First-principles data

At the HISS level, P on Si's site in Si2N2O (Cmc21) (net spin 1 μB at charge 0 and 0 μB at charge -1) (remark: one charge is never the lowest (negative U); it has rearranged away from the named sites; one vibration describes it poorly; such values missed their lab check) shows a Huang–Rhys factor S for relaxation in charge state 0 from the geometry of charge state -1 of 45, a ħΩ (charge 0, 0/-1 configuration coordinate) of 58 meV, a Huang–Rhys factor S for relaxation in charge state -1 from the geometry of charge state 0 of 62, a ħΩ (charge -1, 0/-1 configuration coordinate) of 42 meV and a 0 K emission peak width (FWHM) for capture of a VBM hole by the -1 charge state of 0.55 eV. According to HSE06 on r2SCAN geometries, an O atom (bonded to 4 In; to 3 In without the defect; 2.93 Å from the defect) at an O vacancy (charge +2; the missing O was bonded to 2 In and 2 Zn; nearest metals In at 2.0 Å, In at 2.2 Å, Zn at 2.6 Å, Zn at 2.9 Å and Zn at 3.1 Å) in a-In–Ga–Zn–O with cation ratio In:Ga:Zn = 3:1:1 (remark: such values missed their lab check; a learned potential made the glass; includes a lasting rearrangement of the glass) has a ¹⁷O QCC (C_Q) of 3.92 MHz. At the r2SCAN+rVV10 level, a single Hf adatom on Mo(211) (remark: the slab's magnetism may be an artefact) shows a shortest distance to an Mo atom at the most stable adsorption site of 2.67 Å, an adatom z coordinate at its ground-state site, with the clean surface's topmost atom at z = 0 of 1.32 Å, a net atomic charge from Bader analysis at the most stable site of 0.74 e and a magnitude of the Hirshfeld atomic spin population N↑ − N↓ of the adatom at the minimum-energy site of 0.00 μ_B. At the r²SCAN level, Mn diffusion via vacancies in cubic zirconium carbide (ZrC) (Fm$\bar{3}$m) (substituting for Zr, as a complex with a vacant Zr site) (remark: not checked against measurements; a lower path may be missing; activation energies built on it missed their lab check) shows a migration energy for three-dimensional diffusion of 4.74 eV and a maximum saddle-point energy of the dopant-moving jumps, with the lowest dopant–vacancy pair as zero of 4.46 eV. At the PBEsol at r2SCAN's lattice level, Sn on Ga's site next to interstitial F in wurtzite GaN (P63mc) (charge +1, C1 symmetry, local vibrational mode: the 2nd highest of 3, in a phonon gap) (remark: its lab check passed, but had no case like this) shows a mode frequency (harmonic) of 448 1/cm. According to transition-state theory on r2SCAN on r2SCAN+rVV10 geometries, one Kr atom in amorphous Zr2Al2O7 (remark: not checked against measurements; a learned potential made the glass; uncertain by an order of magnitude or more; a real film may be far more permeable; in some cells the gas only turns or shifts at the saddle, or a lower path may be missing, or what the saddle joins is unconfirmed, or the barrier is only a lower bound for its path) has a log10 of the permeability coefficient in mol/(m·s·Pa) at infinite dilution and 25 °C, median over 5 simulation cells of -127.4, a log10 of the permeability coefficient in mol/(m·s·Pa) at infinite dilution and 200 °C, median over 5 simulation cells of -85.7 and a log10 of the permeability coefficient in mol/(m·s·Pa) at infinite dilution and 400 °C, median over 5 simulation cells of -64.6. At the r2SCAN+rVV10 level, wurtzite AlN with Mg on 16.7% of the cation sites and Ti on 16.7% of the cation sites ((0001) film at -2% biaxial strain, one quasi-random Al32Mg8Ti8N48 cell, lowest unconstrained path found for polarization reversal in 48 formula units) shows a volume per cation at the transition state of 21.79 Å³, a c/a ratio at the transition state of 1.654 and a calculated bandgap energy (at the transition state) of 1.84 eV. At the LAK on r2SCAN geometries level, an H atom (neighbours Ga at 1.54 Å (which has 4 O); nearest O at 2.34 and 2.38 Å) at an O vacancy holding one H (charge -1; as H on metal; the missing O was bonded to 1 In and 2 Ga; nearest metals Ga at 1.5 Å, In at 1.6 Å, Ga at 2.3 Å, Ga at 3.3 Å and In at 3.4 Å) in amorphous InGaO_x (In/Ga = 1/2) (remark: such values missed their lab check, which had only other elements; a learned potential made the glass; metals trap two of the electrons, and in HSE06 such forms are almost never as stable as charge +1) shows a ²H quadrupole coupling C_Q (eQV_zz/h) of 0.076 MHz and a quadrupolar asymmetry parameter η$_{Q}$ of 0.10.